Simulation summary

D022-TiGa3, -0.5% biaxial strain in the (001) plane by SevenNet-l3i5 (machine-learned potential) -> strain energy per atom 0.491 meV atom⁻¹, average in-plane normal stress (+ tensile, − compressive) -0.992 GPa
InGaN2 (R3m), -1.5% uniaxial strain along [0001] by MACE-MPA-0 (machine-learned potential) -> strain energy per atom 2.124 meV atom⁻¹, tension-positive uniaxial stress -3.220 GPa
zinc-blende AlSb, +3% uniaxial strain along [001] by PBEsol+SOC -> strain energy per atom 4.466 meV atom⁻¹, tension-positive uniaxial stress 1.692 GPa
CuAu-ordered GaAlAs2 (P-4m2), -3.6% uniaxial strain along [001], other dimensions held by PBE+D3(BJ) -> strain energy per atom 10.16 meV atom⁻¹, tension-positive uniaxial stress -3.976 GPa
KLiSe (P4/nmm), +1.5% biaxial strain in the (110) plane by AM05 -> strain energy per atom 1.532 meV atom⁻¹, average in-plane normal stress (+ tensile, − compressive) 0.735 GPa
SnSi3 (P3m1), -2% biaxial strain in the (0001) plane by PET-MAD-S 1.6 (machine-learned potential) -> strain energy per atom 9.793 meV atom⁻¹, average in-plane normal stress (+ tensile, − compressive) -3.411 GPa
zinc-blende AlAs (F-43m), -3.6% uniaxial strain along [110], other dimensions held by PET-OMAD-S (machine-learned potential) -> strain energy per atom 12.12 meV atom⁻¹, tension-positive uniaxial stress -4.800 GPa
layered hexagonal MgMoN2, -2% biaxial strain in the (0001) plane by GGA-PBEsol -> strain energy per atom 17.78 meV atom⁻¹, average in-plane normal stress (+ tensile, − compressive) -15.18 GPa
alpha-MgH2 (P42/mnm), +4.5% shear strain between [001] and [100] by WC -> strain energy per atom 2.320 meV atom⁻¹, τ_shear 1.646 GPa
zinc-blende ZnSe (F-43m), -2.4% uniaxial strain along [001] by GGA-PBE -> strain energy per atom 1.704 meV atom⁻¹, tension-positive uniaxial stress -0.881 GPa
KLaS2 (R-3m), +1.5% biaxial strain in the (0001) plane by DFT-LDA -> strain energy per atom 3.661 meV atom⁻¹, average in-plane normal stress (+ tensile, − compressive) 1.420 GPa
rock-salt SrTe (Fm-3m), +2.4% biaxial strain in the (111) plane by DFT-LDA -> strain energy per atom 6.462 meV atom⁻¹, average in-plane normal stress (+ tensile, − compressive) 1.370 GPa
Rb2PtC2 (P-3m1), +1.5% biaxial strain in the (0001) plane by GGA-PBEsol -> strain energy per atom 1.788 meV atom⁻¹, average in-plane normal stress (+ tensile, − compressive) 0.773 GPa
α-Sn (Fd-3m), -2.4% uniaxial strain along [110] by GFN1-xTB (tight binding) -> strain energy per atom 3.771 meV atom⁻¹, tension-positive uniaxial stress -1.393 GPa
CaC2 (I4/mmm), +2.4% biaxial strain in the (100) plane, other dimensions held by GGA-PBEsol -> strain energy per atom 9.224 meV atom⁻¹, average in-plane normal stress (+ tensile, − compressive) 4.059 GPa
Cu2O (Pn-3m), +1.5% biaxial strain in the (001) plane, other dimensions held by GGA-PBEsol -> strain energy per atom 4.172 meV atom⁻¹, average in-plane normal stress (+ tensile, − compressive) 3.714 GPa
C (R-3m), +2.4% biaxial strain in the (0001) plane by GFN1-xTB (tight binding) -> strain energy per atom 43.02 meV atom⁻¹, average in-plane normal stress (+ tensile, − compressive) 31.49 GPa
Al (Fm-3m), +2% uniaxial strain along [001] by MEAM (force field) -> strain energy per atom 1.409 meV atom⁻¹, tension-positive uniaxial stress 1.358 GPa
A15 Nb3Sn (Pm-3n), +1.5% biaxial strain in the (001) plane, other dimensions held by r²SCAN (remark: doubtful) -> strain energy per atom 6.459 meV atom⁻¹
alpha-Ti, -3.6% biaxial strain in the (0001) plane, other dimensions held by PET-OMAD-S (machine-learned potential) -> strain energy per atom 35.05 meV atom⁻¹, average in-plane normal stress (+ tensile, − compressive) -9.905 GPa
BaAlGeH (P3m1), -1.6% uniaxial strain along [0001] by GGA-PBE -> strain energy per atom 1.041 meV atom⁻¹, tension-positive uniaxial stress -0.911 GPa
zinc-blende GaAs (F-43m), -1% biaxial strain in the (001) plane by r2SCAN+D3(BJ) -> strain energy per atom 1.809 meV atom⁻¹, average in-plane normal stress (+ tensile, − compressive) -1.322 GPa
cubic CdTe, +2% biaxial strain in the (001) plane, other dimensions held by Stillinger-Weber (force field) -> strain energy per atom 5.355 meV atom⁻¹, average in-plane normal stress (+ tensile, − compressive) 1.203 GPa
OsO2 (P4_2/mnm), +1% biaxial strain in the (001) plane by PET-OMAD-S (machine-learned potential) -> strain energy per atom 2.698 meV atom⁻¹, average in-plane normal stress (+ tensile, − compressive) 3.970 GPa